Computed values

Crystal  Symmetry  System  Functional  Remark  Result
Ba2TiSnO6  P4/mmm  +1.8% shear strain between [001] and [110]  PBEsol+U  -  electron band mass 0.40 m_e
rhombohedral In<sub>5</sub>N<sub>4</sub>Sb  R3m  -  GGA-PBEsol  -  volume per atom 18.4 A^3/atom
Cd2AsN3  Cmc21  on the lattice of Mg2AsN3  GGA-PBEsol  -  computed minimum direct band gap 1.387 eV
orthorhombic BaSrZr<sub>2</sub>O<sub>6</sub>  Amm2  -  HSE06@PBE  -  computed electronic band gap 5.15 eV
trigonal Hf<sub>4</sub>SnS<sub>7</sub>Se<sub>3</sub>  P3m1  uniaxial strain ε = +2.4% along [11-20]  PET-OMat-S+D3(BJ) (machine-learned potential)  -  volume per atom 22.9 A^3/atom
monoclinic Ni<sub>2</sub>Cu<sub>3</sub>Au<sub>3</sub>  P2/m  in the Pt<sub>2</sub>Cu<sub>3</sub>Au<sub>3</sub> lattice  PBEsol+DMFT  -  largest long-lived d-shell local moment in the paramagnetic state 0.508 Bohr magnetons; max. instantaneous d moment 1.028 Bohr magnetons; QP mass enhancement 2.457
orthorhombic V<sub>3</sub>MoC<sub>4</sub>  Imma  -  LDA  doubtful: it includes the strain energy of another functional's geometry  total energy with respect to the P4/mmm-ordered phase -6.444 meV/atom
monoclinic H<sub>8</sub>Fe<sub>3</sub>P<sub>2</sub>O<sub>12</sub>  P2<sub>1</sub>/c  -  HSE  -  formation energy from the elements -1.62 eV/atom